GaBN<sub>2</sub> (P-62m, hexagonal) / GW (G0W0@PBE) / theoretical band gap E<sub>g</sub>: 3.56 eV
zinc blende GaN (F-43m, cubic), +3% biaxial strain in the (001) plane, other dimensions held / HSE06@PBE / theoretical band gap E<sub>g</sub>: 2.46 eV [observed: unstrained GaN (zincblende, F-43m): band gap = 3.3 eV (low temperature)]
GaAlN<sub>2</sub> (Pm, monoclinic), +0.75% biaxial strain in the (100) plane / HSE06@PBE / theoretical band gap E<sub>g</sub>: 2.98 eV
theta-TaN, at 12 GPa / GGA-PBEsol / theoretical band gap E<sub>g</sub>: 0.00 eV [observed: TaN (ε, hexagonal B35) at ambient pressure: band gap = 0 eV (a metal, no gap)]
K<sub>2</sub>HgF<sub>4</sub> (I4/mmm, tetragonal) / PBE0@PBE / theoretical band gap E<sub>g</sub>: 4.48 eV
cubic TlBr (Pm-3m, cubic) / HSE / theoretical band gap E<sub>g</sub>: 2.74 eV [observed: band gap = 2.8 eV]
In<sub>2</sub>Ga<sub>3</sub>PAs<sub>4</sub> (R3m, rhombohedral) / GGA-PBEsol / theoretical band gap E<sub>g</sub>: 0.00 eV
BiSbS<sub>2</sub> (P3m1, trigonal) / r2SCAN+D4 / theoretical band gap E<sub>g</sub>: 0.00 eV